DFT results

Nb1 O1 S1 (Cmmm, #65) | MACE-MPA-0 (machine-learned potential) | cell volume per atom 16 Å³/atom
O5 Ti1 W1 (Pm, #6) | PBE | cell volume per atom 12 Å³/atom
RuCo11 (Pmm2), -2% biaxial strain in the (001) plane | PBE | cell volume per atom 11 Å³/atom
Bi4 Ge1 Te7 (P-3m1, #164) | LDA | cell volume per atom 32 Å³/atom
F5 In1 Ta1 (Immm, #71) | PBE+D3(BJ) | cell volume per atom 20 Å³/atom
C1 Cr4 Mo4 N7 (P3m1, #156), +2.4% equibiaxial strain in (0001) | PBE (remark: doubtful) | cell volume per atom 9 Å³/atom
Co1 Lu4 Ni2 (P-3, #147) | PBE | cell volume per atom 20 Å³/atom
As4 Mo3 Nb1 (Pm, #6), +0.5% equibiaxial strain in (001) | PBEsol | cell volume per atom 16 Å³/atom
ordered WS1.5Se0.5 (P3m1, #156) | r2SCAN+rVV10 | cell volume per atom 19 Å³/atom
B2NSb (P-6m2) | rev-vdW-DF2 | cell volume per atom 16 Å³/atom
Al4ZrC4 (P-3m1), +2% uniaxial strain along [1-100] | PET-MAD-S 1.6 (machine-learned potential) | cell volume per atom 12 Å³/atom
CsRbCl2 (P-3m1), +3% biaxial strain in the (0001) plane | LDA | cell volume per atom 36 Å³/atom
B1 Nb4 P1 S2 (P-3m1, #164) | SevenNet-l3i5 (machine-learned potential) | cell volume per atom 15 Å³/atom
Pb1 Sn1 (I-4m2, #119), P = 2 GPa | PET-OMat-S (machine-learned potential) | cell volume per atom 30 Å³/atom
Sn1 Te2 Zn1 (R-3m, #166), P = 3 GPa | PBEsol | cell volume per atom 25 Å³/atom
Ti1 V1 Zn6 (P4/mmm, #123), +1.5% [110] uniaxial strain | r²SCAN | cell volume per atom 14 Å³/atom